{"formula": "breaking of the Si–C bond in Si(CH₂SiH₃)F₂-CH₂SiH₃ (model cluster for SiC or SiCO) by aqueous HF", "case": "3 further explicit waters, etchant at 1 mol/L, associative path", "xc": "r²SCAN-D4/SMD//B3LYP-D4", "remark": "this method missed its lab check; the change with temperature is unreliable", "log10 k (Eyring, per bond, k in s⁻¹, 80 °C, 1 M etchant)": -9.7}
{"formula": "HF-induced Si-Si cleavage of the SiGe model cluster Si(GeH₃)₂(OH)-SiH₃ in water", "case": "3 further explicit waters, etchant at 1 mol/L, associative path", "xc": "r²SCAN-D4/SMD//B3LYP-D4", "remark": "this method missed its lab check; the change with temperature is unreliable", "log10 k (Eyring, per bond, k in s⁻¹, 80 °C, 1 M etchant)": -3.0}
{"formula": "aqueous cleavage of the Si-O bond of Si(OCH3)2(CH=CH2)-OCH3 by acid hydrolysis with H3O⁺", "case": "3 further explicit waters, etchant at 1 mol/L, associative path", "xc": "ωB97M-V/C-PCM//B3LYP-D4", "remark": "this method missed its lab check; the change with temperature is unreliable; probably too high, as the hydronium must stay beside the bond", "log10 k (Eyring, per bond, k in s⁻¹, 80 °C, 1 M etchant)": -0.2, "log10 k (Eyring, per bond, k in s⁻¹, 160 °C, 1 M etchant)": 0.5}
{"formula": "the aqueous cleavage of the Si-O bond of Si(OSiH3)F2-OSiH3 (a cluster model of SiO2) by water (helped by HF)", "case": "3 further explicit waters, etchant at 1 mol/L, associative path", "xc": "LC-ωPBE-D3(BJ)/SMD//B3LYP-D4", "remark": "this method missed its lab check; the change with temperature is unreliable", "log10 k (Eyring, per bond, k in s⁻¹, 80 °C, 1 M etchant)": 2.0}